formula  symmetry  theory  remark  volume [Å³ per atom]
tetragonal Ta$_{5}$Nb  No. 123  PBEsol  -  18
monoclinic Zn$_{2}$Ge$_{2}$P$_{3}$Sb  No. 5  HSE06  -  22
rhombohedral Sc$_{2}$Se$_{3}$  No. 166  LDA  -  22
tetragonal Ti$_{3}$RhCo$_{2}$  No. 123  r2SCAN  doubtful  14